First-principles data

Task: estimate the SevenNet-0 (machine-learned potential) result for Zn₂AuCdY₄ (Pmm2, no. 25) (+2.25% biaxial strain in the (100) plane).
Answer: energy relative to the unstrained cell 5.503 meV/atom and mean in-plane stress, positive in tension 1.621 GPa

Task: estimate the PBEsol result for Rb₂SeI₆ (Fm3̄m, no. 225).
Answer: energy of formation -0.90 eV per atom

Q: What does PBEsol give for SrCaCo4O4 (I422)?
A: The density of states within about 0.2 eV of the Fermi level is 0.323 states/eV per atom, the spin polarisation near the Fermi level is -59.12 % and the largest spin moment on one atom is 0.873 μB.

Task: estimate the r2SCAN result for UPdAl (P-62m).
Answer: net moment 0.86 μB per atom

Q: What does HSE06 give for AgTi₂ (I4/mmm, no. 139) (-1.5% uniaxial strain along [001])?
A: The computed band gap is 0.00 eV.

Q: What does MACE-MPA-0 (machine-learned potential) give for Ta₂NaKO₆ (Amm2, no. 38) (+3% biaxial strain in the (001) plane)?
A: The energy relative to the unstrained cell is 23.89 meV/atom and the mean in-plane stress, positive in tension is 9.550 GPa.

Q: What does r2SCAN give for Pt2Ni3B2 (C2/m) (at 4.5 GPa)?
A: The density of states within about 0.2 eV of the Fermi level is 0.446 states/eV per atom.

Task: estimate the PBEsol result for PbZr₃C (Cmcm, no. 63).
Answer: energy of formation -0.65 eV per atom

Task: estimate the TPSSh result for C₂H₄N₄ (Cc, no. 9).
Answer: computed band gap 6.16 eV

Task: estimate the HSE06 result for WC-type ZrSe.
Answer: density of states within about 0.2 eV of the Fermi level 0.067 states/eV per atom

Q: What does MACE-MPA-0 (machine-learned potential) give for Pb₃SiO (Pm3̄m, no. 221)?
A: The volume is 24.9 Å³ per atom.

Task: estimate the PBEsol result for Sn₃Cu₆AgNi₂ (Imm2, no. 44) (at 10 GPa).
Answer: volume 13.1 Å³ per atom

Task: estimate the MS0 result for Lu2C (R-3m).
Answer: density of states within about 0.2 eV of the Fermi level 0.600 states/eV per atom and mean Fermi velocity 2.034 10⁵ m/s

Task: estimate the GW (G0W0@PBEsol) result for ruthenium tetraoxide (C2/c, no. 15) (-1% biaxial strain in the (001) plane).
Answer: computed band gap 4.70 eV

Task: estimate the WC result for AgZr₄Hf (P4/mmm, no. 123).
Answer: density of states within about 0.2 eV of the Fermi level 1.067 states/eV per atom

Task: estimate the r2SCAN result for LaGa6Al (P4/mmm) (+2% uniaxial strain along [110]).
Answer: volume 19.9 Å³ per atom

Q: What does LDA give for LaIrFeB2 (I-4m2)?
A: The volume is 14.1 Å³ per atom.

Q: What does PBEsol give for Tl2Te (P-3m1) (+3% biaxial strain in the (0001) plane) (remark: doubtful: it relaxed to a cell whose proportions differ from the given one's by over 8%)?
A: The energy relative to the unstrained cell is 6.049 meV/atom and the mean in-plane stress, positive in tension is 0.969 GPa.

Q: What does r²SCAN+rVV10 give for CoRuAgCu (Pmm2)?
A: The energy of formation is 0.41 eV per atom.

Q: What does MACE-MPA-0 (machine-learned potential) give for MgZn₃O (Pm3̄m, no. 221)?
A: The volume is 12.3 Å³ per atom.

Task: estimate the HSE06 result for Nb6CuAsP (P-6) (+2.4% biaxial strain in the (0001) plane).
Answer: computed band gap 0.00 eV

Q: What does G0W0+BSE give for C₆H₈B₂O₄ (P1̄, no. 2) (+2.4% biaxial strain in the (010) plane, other dimensions held)?
A: The binding energy of the lowest direct exciton is 1.607 eV, the energy of the lowest bright exciton is 4.421 eV and the refractive index at 589 nm with excitons is 1.711.

Task: estimate the HSE06 result for 15R-zinc monosulfide.
Answer: density 4.052 g/cm³, mean distance to the nearest neighbour 2.349 Å, lattice constant a 3.835 Å, lattice constant c 47.02 Å and shortest distance from Zn to another atom 2.348 Å
In the lab, ZnS (R3m) shows a = 3.82, c = 46.8 Å (15R, hexagonal axes). In the lab, ZnS (phase not stated) shows a density of 4 g/cm³.

Task: estimate the HSE12 result for SiCl₃ (R3̄, no. 148) (-0.8% biaxial strain in the (0001) plane).
Answer: computed band gap 6.78 eV

Task: estimate the PBEsol result for RuAl2 (I4/mmm) (+0.75% biaxial strain in the (100) plane).
Answer: volume 13.8 Å³ per atom

Q: What does HISS give for Pd₃Rh₃ScY₅ (Imm2, no. 44)?
A: The density of states within about 0.4 eV of the Fermi level is 0.435 states/eV per atom.

Task: estimate the optB88-vdW result for GaInNb₆ (Pm3̄, no. 200) (remark: doubtful: the cell's symmetry or starting geometry may have kept it from a lower structure).
Answer: density of states within about 0.2 eV of the Fermi level 1.460 states/eV per atom

Task: estimate the GAM result for Ag2SnSe2Te (Cmc21) (at 1 GPa).
Answer: volume 32.1 Å³ per atom

Q: What does MACE-MPA-0 (machine-learned potential) give for Mo₂NbZrN₄ (P3̄m1, no. 164)?
A: The volume is 10.9 Å³ per atom.

Q: What does LDA give for GaAl (R3̄m, no. 166) (-1.5% biaxial strain in the (0001) plane, other dimensions held)?
A: The lowest optical phonon at the zone centre (negative if imaginary) is 96.02 cm⁻¹.

Q: What does AM05 give for LiScBaSSe₂ (Cmcm, no. 63)?
A: The computed smallest direct gap is 1.503 eV.

Task: estimate the GFN1-xTB (tight binding) result for PbGe₈Si₃ (P3m1, no. 156).
Answer: lowest optical phonon at the zone centre (negative if imaginary) 19.17 cm⁻¹